- Cr5 Se8 (C2/m): DFT (r2SCAN) average atomic basin volume of chromium from Bader analysis 10.6 Å3, average atomic basin volume of selenium from Bader analysis 28.5 Å3
- Ca1 Cl8 Li2 Th1 (P-1): r²SCAN+rVV10 energy separation ΔE to the next valence band 0.09 eV
- Ca1 Sn1 Zn1 (P63/mmc), 119Sn nuclear gamma resonance (NGR) spectrum: DFT (r2SCAN) Sn isomer shift relative to CaSnO3 or SnO2 1.71 mm/s, nuclear quadrupole splitting of Sn 0.31 mm/s, Vzz(Sn) -3.69 ×10²¹ V/m², EFG asymmetry (Sn) 0.00
- Pd1 Sc2 Si3 (Fmmm): DFT (r2SCAN) stiffness coefficient c44 72.9 GPa, stiffness coefficient c55 51.3 GPa, stiffness coefficient c66 47.7 GPa
- orthorhombic zinc chloride: r²SCAN+rVV10 shifted to the HSE06 gap long-wavelength refractive index 1.75, ε∞ 3.07, real refractive index (589 nm) 1.78, birefringence Δn at long wavelengths 0.006, 589 nm birefringence 0.006, Abbe number 43 [lab value: ZnCl2 (α, I-42d): refractive index 1.687 (at 589 nm, lower of two principal indices)]
- Cs1 F1 O7 P2 Si1 (P21): r²SCAN shifted to the HSE06 gap direct optical absorption onset E_onset at 1 μm⁻¹ 8.49 eV, theoretical blueshift of the absorption onset from the bandgap 1.21 eV, direct optical absorption onset E_onset at 10 μm⁻¹ 9.36 eV, direct absorption coefficient at 589 nm 0.00 per μm, ideal solar cell efficiency for a 0.5 μm thick absorber with direct absorption only 0.0 %
- Mg8IrAg2 (Immm): DFT (r2SCAN) average Bader charge of Mg 1.44 e, average Bader charge of Ir -5.33 e, average Bader charge of Ag -3.09 e
- Mn2 Pt1 S6 (C2/m): r²SCAN+rVV10 stiffness coefficient c46 23.2 GPa
- Hf2 In1 Nb1 (P4/mmm): DFT (r2SCAN) electronic density of states at the Fermi level N(EF) 0.83 per eV per atom
- As1 Cu2 La2 O2 S1 (P4mm): DFT (r2SCAN) modulus of elasticity in shear 43.9 GPa, E-modulus 112 GPa, Poisson's coefficient ν 0.28, mass density 6.41 g/cc, bulk modulus −V(∂P/∂V) 82.6 GPa, A^U 0.25
- Sc2ZnB2 (Cmmm): DFT (r2SCAN) reflectance at 450 nm 42 %, reflectance at 550 nm 39 %, reflectance at 633 nm 32 %, reflectance at 650 nm 32 %
- Cu4 Y3 Zn4 (Immm): DFT (r2SCAN) average Bader charge of Y 1.65 e, average Bader charge of Cu -0.90 e, average Bader charge of Zn -0.33 e
- Ag1 Ca3 Mg1 (P21/m): DFT (r2SCAN) real part ε1 of the complex permittivity for 633 nm light -11, imaginary part of the dielectric function at 633 nm 5.5
- AgSbTe2 (R-3m): hybrid DFT (HSE06) theoretical fundamental gap including spin–orbit effects 0.00 eV [lab value: AgSbTe2 (rocksalt, Fm-3m): band gap 0.01 eV]
- C10H14N2O8P2Zn2 (P21/c): r²SCAN+rVV10 CBM effective mass 9.10 m₀
- Ca2 Pd1 Sn1 (Amm2): DFT (r2SCAN) interband contribution to ε2 at 0.5 eV 28, interband contribution to ε2 at 0.75 eV 14, interband contribution to ε2 at 1 eV 12, interband contribution to ε2 at 1.25 eV 14, interband contribution to ε2 at 1.5 eV 21, interband contribution to ε2 at 2 eV 11